We ran r2SCAN+rVV10 on an In atom (in CH3In; bonded to C, and to 3 O of the surface) of the adsorbed product of the step O-H* + O-InMe2* → (O)2InMe* + CH4 (earlier: InMe3 binds at O-H and loses Me as CH4) on hydroxyl-terminated α-Al2O3(0001) at a bridging OH coverage of 15.3 nm⁻² (adsorbed at an areal density of 0.73/nm²) (remark: the product may have lower forms) and found that its bond length In-C is 2.14 Å, its shortest bond length In-O (to the surface) is 2.01 Å, its longest bond length In-O (to the surface) is 2.15 Å and its height above the adsorbate-free surface's top heavy atom is 1.1 Å.